Calculated properties

## gas-phase reaction CdMe2 + NH3 → CdMe(NH2) + CH4
ωB97M-V//PBE0-D3(BJ) results
remark: not checked against measurements
molar enthalpy of reaction, Δ_rH_m, at 298 K: -19.3 kJ/mol
reaction free energy at 298 K and 1 bar: -23 kJ/mol
reaction free energy at 500 K and 1 bar: -26 kJ/mol
reaction free energy at 700 K and 1 bar: -28 kJ/mol

## gas-phase reaction ScCp2(OMe) → ScCp2 + OMe
r2SCAN-D4//PBE0-D3(BJ) results
remark: not checked against measurements
BDE_298: 424.4 kJ/mol

## amorphous SiC:H with a hydrogen content of 42 at.% (simulation cell Si<sub>40</sub>C<sub>44</sub>H<sub>60</sub>), one NO molecule, at rest in the deepest energy well of a single cell, centered 2.39 Å from the closest atom of the undisturbed matrix, with a closest contact of 2.42 Å between O and H
r2SCAN+rVV10 results
remark: the glass is a bond-switching model; the search can miss sites where the gas takes an electron or reacts
atoms-in-molecules (AIM) net molecular charge: -0.11 e
retained fraction of the free molecule's spin moment, m/m<sub>free</sub>: 0.97
intramolecular bond length: 1.172 Å
max. atomic displ. (host atoms): 0.33 Å
host strain energy: 0.05 eV

## the gas-phase dissociative ionization e⁻ + VCl3(SH) → VCl2(SH)⁺ + Cl + 2 e⁻
r2SCAN-D4//ωB97X-D3(BJ) results
remark: not checked against measurements; the double hybrid and the other functionals disagree
reaction threshold energy from thermochemistry at 0 K: 12.14 eV

## glassy InGaZnO<sub>4</sub>, In atom (bonded to 5 O; to 6 O without the defect; 2.65 Å from the defect) at an O vacancy holding one H (charge +1; as H on metal; the missing O was bonded to 2 In and 2 Zn; nearest metals In at 2.0 Å, Zn at 2.2 Å, Zn at 2.2 Å, In at 2.6 Å and Zn at 3.2 Å)
r2SCAN results
remark: not checked against measurements; a learned potential made the glass; without the cell's charged background, about 0.2 eV higher per unit of positive charge; with the core hole its sign may differ
In 1s binding energy shift in the initial-state approximation, relative to the In mean in the pristine film: 0.39 eV
In 1s binding energy shift in the initial-state approximation, relative to the same atom without the defect: 0.38 eV

## tetragonal Ti-Al compound TiAl<sub>3</sub> (space group #139), bound Cl–vacancy pair, with the vacancy on the Ti site,, 3 Ti and 9 Al neighbouring Cl, after migration of one Al from its own sublattice to that of Ti
r2SCAN results
remark: not checked against measurements
interstitial Cl–vacancy binding energy without zero-point correction (positive = attractive): 3.30 eV
binding energy E<sub>b</sub> between the vacancy and the Cl interstitial (zero-point vibrations included, positive if binding is favourable): 3.32 eV

## polar orthorhombic (Pca21) ZrO<sub>2</sub> with Si on 6.25% of the cation sites, (111) layer biaxially strained by 0%, one Zr<sub>30</sub>Si<sub>2</sub>O<sub>64</sub> quasirandom cell, no configurational averaging
LDA results
remark: not checked against measurements
lattice parameter a: 5.225 Å
lattice constant b: 5.004 Å
cell parameter c: 5.004 Å

## a free-standing (011) film of 5 cation layers cut from polar orthorhombic (Pmn21) HfO2, indexed on a 3.4 × 5.1 × 3.8 Å cell, with 2 H2O taken up on each face per 43 Å² cell, faces named by its polarization as cut
PBEsol on r2SCAN+rVV10 geometries results
remark: not checked against measurements; the film left that phase as it relaxed, and what it became depends on the search; sensitive to the arrangement of H
vacuum level difference between the polar faces (positive minus negative): 0.39 eV

## reaction Ru(chd)(CO)3* + O* → Ru(CO)3* + cyclo[CH(O)CH2CH2CHCHCH]* on Ru(0001) precovered with 5.0 O per nm², 1.59 nm² cell, chd: 1,3-cyclohexadiene
r2SCAN+rVV10//rev-vdW-DF2 results
remark: the same calculation in rev-vdW-DF2 missed its lab check on clean surfaces' barriers; the layer rearranges into a higher form than its reference, and a lower one may exist; only an estimate, as no saddle converged; the clean surface's cell may differ in width; the clean surface's value is doubtful
change in transition-state energy from the clean surface, with both energies relative to the gas: 1.45 eV

## gaseous BCl2(OSiMe3)⁻, doublet, anion of: dichloro(trimethylsiloxy)borane
ωB97X-D3(BJ) results
remark: the ion is at best metastable
net atomic charge of boron in the Hirshfeld scheme: -0.06 e
least positive chlorine partial atomic charge (Hirshfeld): -0.29 e
most positive chlorine Hirshfeld atomic charge: -0.28 e
Hirshfeld charge on the trimethylsiloxo ligand: -0.37 e
Hirshfeld spin population on the B atom: 0.68
Hirshfeld spin population on each Cl atom: 0.11

## bixbyite In<sub>2</sub>O<sub>3</sub> (space group #206), H in an interstitial position
HSE06 results
remark: a lower state may be missing
highest stable defect charge state: 1 e
lower end of the stable charge-state range: 0.00 e

## α-cristobalite SiO2(101) with 4.9 single silanols per nm², reaction O-Zr(C5H5)(NMe2)2* + O3 → O-Zr(C5H5)(NMe2)(NMeCH2-OOOH)* (oxidant's insertion; following O-H* + ZrCp(NMe2)3 → O-Zr(C5H5)(NMe2)2* + HNMe2; the grafted Zr is bonded to one O of the surface), 1.63 nm² cell
HSE06-D3(BJ)//r2SCAN+rVV10 results
remark: not checked against measurements; a lower path may exist; an electron probably moves on adsorption; one determinant describes ozone poorly; the surface has already gained unpaired spins
E<sub>a</sub> (relative to the adsorbed state): 0.70 eV

## clean gold (111) surface, ordered monolayer of the carboxylic acid C19H38O2 (R-COOH → RCOO* + ½ H2, R = octadecyl), 2-molecule cell, 3.92 molecules/nm²
rev-vdW-DF2 results
remark: this kind of calculation missed its lab check; such changes were mostly too negative; without the herringbone reconstruction
work function shift ΔΦ on coating: -0.76 eV

## rutile TiO<sub>2</sub> supercell of 16 formula units with 3 Ti replaced by Sc and another 1 Sc added interstitially, lowest-energy configuration found, relaxed to zero stress, space group P1, parent rutile axes with a ≤ b
LDA results
remark: the same calculation in r2SCAN+rVV10 missed its lab check; the rutile cell can't hold a distortion that may lower it; undoped rutile TiO2 comes out much too soft
soft-mode wavenumber along a: 180 cm⁻¹
soft-mode frequency (E ∥ b): 180 cm⁻¹
c-axis soft-mode frequency: 273 cm⁻¹
soft-mode fraction of the ionic dielectric constant along a: 0.19
relative contribution of the soft mode to the lattice dielectric constant along b: 0.22
ratio of the soft-mode dielectric strength to the ionic permittivity along c: 0.13

## peroxide defect (q = +2) formed by hole self-trapping in amorphous Ga-Zn oxide with Ga:Zn = 2:1, in a few-Å radius around a VBM O site, initial first shell: 3 Zn at 1.86, 1.87, 1.90 Å, ε<sub>F</sub> at the CBM, w.r.t. the pristine host film
r2SCAN results
remark: a learned potential made the glass; not checked against measurements, and a related check on crystals missed; one site in one model; the holes would rather be in the valence band
E<sub>f</sub> (q = +2): 4.26 eV

## gas-phase oxidative addition of Si<sub>2</sub>H<sub>6</sub> to Rh(CH<sub>2</sub>CHCH<sub>2</sub>)(CO) to form Rh(CH<sub>2</sub>CHCH<sub>2</sub>)(SiH<sub>3</sub>)<sub>2</sub>(CO)
transition-state theory with Eckart tunneling on PBE0-D3(BJ)//ωB97X-D3(BJ) results
remark: the same calculation in ωB97M-V missed its lab check on rates; in ωB97M-V at 300 °C it's limited by collisions, so only an upper bound; overstated, as the saddle lies below the reactants; may be far slower at low pressure
base-10 logarithm of the limiting high-pressure rate constant k<sub>∞</sub> in cm³ molecule⁻¹ s⁻¹ at 100 °C: -9.5
base-10 logarithm of the limiting high-pressure rate constant k<sub>∞</sub> in cm³ molecule⁻¹ s⁻¹ at 200 °C: -9.4
base-10 logarithm of the limiting high-pressure rate constant k<sub>∞</sub> in cm³ molecule⁻¹ s⁻¹ at 300 °C: -9.4
base-10 logarithm of the limiting high-pressure rate constant k<sub>∞</sub> in cm³ molecule⁻¹ s⁻¹ at 400 °C: -9.4

## pristine Co(0001), reaction Ru(tmm)(CO)3 → C7H5O3Ru* + H* (by C-H scission; Ru(tmm)(CO)3 = tricarbonyl(trimethylenemethane)ruthenium) at a full inhibitor layer of aniline (bound by aniline → C6H6N* + ½ H2; 2.0 per nm²), less one molecule per cell,, cell footprint 1.47 nm²
r2SCAN+rVV10 results
remark: not checked against measurements; other bonds change too; the inhibitors move aside, over an unknown barrier
final-state energy with products adsorbed, relative to reactants at infinite separation: -3.02 eV

## [Si(C<sub>2</sub>H<sub>3</sub>NO<sub>2</sub>)(OH)<sub>3</sub>]− in water, trigonal bipyramidal, singlet, ligand bound by 1 O on N and 1 carbonyl O; ligand, in any protonation state: acetohydroxamate
B3LYP-D4/C-PCM with no outer waters results
bond length from Si to the ligand's O on N: 1.722 Å
bond length from Si to the ligand's carbonyl O: 1.831 Å
d<sub>min</sub>(Si–OH): 1.682 Å
longest Si–O(hydroxide) bond length: 1.733 Å

## H<sub>2</sub>* + F* -> HF* + H* step on the Mo(110) slab
optB88-vdW//rev-vdW-DF2 results
remark: the same calculation in rev-vdW-DF2 missed its lab check; probably too high; only an estimate, as no saddle converged
transition-state energy relative to the separately adsorbed reactants: 0.79 eV

## In,Ta-codoped polar orthorhombic ZrO<sub>2</sub> (Pca2₁) with 3.12% In and 3.12% Ta on the cation sites, fully relaxed at zero stress, one Zr<sub>30</sub>InTaO<sub>64</sub> special quasirandom structure, uniform switching path that exchanges the polar and spacer layers
r2SCAN results
remark: the same calculation in r2SCAN+rVV10 missed its lab check; another path to the same state is lower; real films switch at far lower fields
ideal coercive field from the steepest point of the switching energy profile, forward: 11.5 MV/cm
intrinsic E<sub>c</sub> from the steepest slope of the path (backward): 11.5 MV/cm

## In-Ga-Zn oxide (amorphous, 2:2:1 metal atomic ratio), O atom (neighbours Zn at 1.96 Å (which has 4 O), In at 2.04 Å (6 O), In at 2.23 Å (5 O); 2.63 Å from the defect) at interstitial H (charge -1; as H on metal; nearest metals In at 1.8 Å, In at 2.1 Å, Ga at 3.3 Å, Zn at 3.4 Å and In at 3.6 Å)
r2SCAN results
remark: not checked against measurements; a learned potential made the glass; usually not the lowest form at this charge; without the cell's charged background, about 0.2 eV higher per unit of positive charge; with the core hole its sign may differ
O 1s binding energy shift in the initial-state approximation, relative to the O mean in the pristine film: -0.75 eV
O 1s binding energy shift in the initial-state approximation, relative to the same atom without the defect: -0.66 eV

## isolated In⁰–Ta⁰ atom pair, for the lowest-energy unrestricted determinant found
scalar-relativistic ωB97M-V results
remark: unlike r2SCAN's
twice the total spin projection (2S_z) at 2.2 Å: 4
twice the total spin projection (2S_z) at 2.4 Å: 4

## formation of Al(C<sub>2</sub>H<sub>5</sub>)* and N(CH<sub>3</sub>)<sub>2</sub>* from Al(N(CH<sub>3</sub>)<sub>2</sub>)(C<sub>2</sub>H<sub>5</sub>)* on the Al<sub>3</sub>Ta(110) surface terminated by aluminum
harmonic transition-state theory on rev-vdW-DF2 results
remark: this method missed its lab check on barriers
log10(k<sub>1</sub>/s⁻¹), forward step, T = 200 °C: 3.7
log10(k<sub>1</sub>/s⁻¹), forward step, T = 300 °C: 5.5
log10(k<sub>1</sub>/s⁻¹), forward step, T = 400 °C: 6.7
log10 of the reverse rate constant in s⁻¹ at 300 °C, per site at unit coverages: 9.5

## activated complex of the bimolecular gas-phase abstraction in which PtF<sub>6</sub> and CH<sub>3</sub> react to form PtF<sub>5</sub> and CH<sub>3</sub>F, on the doublet surface
ωB97X-D3(BJ) results
remark: spin-contaminated
abs(ν<sub>imag</sub>): 26 cm⁻¹
Hirshfeld group charge Q of the atoms originating from the first reactant: 0.00 e
net spin population (α − β) on the first reactant moiety: 1.99